non-crystalline Si3N4 functionalized with NH2 at 4.3 groups/nm² and NH at 4.3 groups/nm², surface N atom (bonded to H, N and Si; donating an H bond to N; 1.6 Å below the adsorbate-free surface's top heavy atom) beside reacted F2 (split into 2 × F (on Si)), adsorbate coverage of 0.86 per nm²
functional: r²SCAN on r²SCAN+rVV10 geometries
remark: one small patch, and a learned potential made the glass; the surface is metastable, as it has a lower form; other products may be lower
Bader atomic charge q(N) in the electronic ground state: -1.24 e
final-state Bader charge of N, including the core-hole charge: -1.10 e

silanol-terminated SiO2 (α-cristobalite, (101) face) with 4.9 single ≡Si–OH sites per nm², N atom (in C2H6NSi; bonded to 2 C and Si; accepting an H bond from O) of the adsorbed product of the step O-SiH(NMe2)2* → O-SiH(NMeCH2)* + HNMe2 (earlier: SiH(NMe2)3 binds at O-H and loses NMe2 as HNMe2), adsorbate coverage of 0.61 per nm²
functional: r²SCAN on r²SCAN+rVV10 geometries
remark: the product may have lower forms
Bader atomic charge q(N) in the electronic ground state: -1.43 e
final-state Bader charge of N, including the core-hole charge: -1.25 e
adsorbate's uptake of Bader electrons in response to core ionisation (overstates the charge transfer): 0.15

NH2/H-terminated AlN(10-10) (one NH2 on each top-layer Al, one H on each top-layer N), surface N atom (bonded to 2 H and Al, and to Al of the adsorbate; donating 2 H bonds to N; level with the adsorbate-free surface's top heavy atom) beside the adsorbed product of the step N-H* + AlMe2Cl → N-AlMeCl* + CH4, adsorbate coverage of 1.08 per nm²
functional: r²SCAN on r²SCAN+rVV10 geometries
remark: the product may have lower forms
Bader atomic charge q(N) in the electronic ground state: -1.77 e
final-state Bader charge of N, including the core-hole charge: -1.50 e